Computed values

BaNd<sub>4</sub>Os<sub>5</sub>Si<sub>15</sub> (I4), (120)-oriented surface
functional: r2SCAN
surface energy: 1.37 J/m²

Sn4Sb3 (R-3m)
functional: r2SCAN+rVV10
formation enthalpy: -0.01 eV per atom

Rh2As (Fm-3m), (111) surface
functional: r2SCAN+rVV10
workfunction: 4.77 eV

As<sub>2</sub>GaRh<sub>3</sub> (P2<sub>1</sub>/m)
functional: r2SCAN+rVV10
bulk elastic modulus: 172 GPa

Na<sub>2</sub>Cr<sub>2</sub>O<sub>7</sub> (disodium dichromate) (P-1)
functional: HSE06
theoretical min. direct gap: 4.13 eV

N<sub>4</sub>Re<sub>2</sub>Zn (Pnnm)
functional: r2SCAN
theoretical bandgap: 0.59 eV

ZnCl2 (P-3m1)
functional: r2SCAN
net spin moment: 0.00 Bohr magnetons per atom

Ag<sub>2</sub>Bi<sub>2</sub>La<sub>2</sub>O<sub>22</sub>Sb<sub>3</sub>Ta<sub>3</sub> (P23)
functional: r2SCAN
ρ: 8.13 g/cm³
cohesive energy (E<sub>coh</sub>): 5.52 eV per atom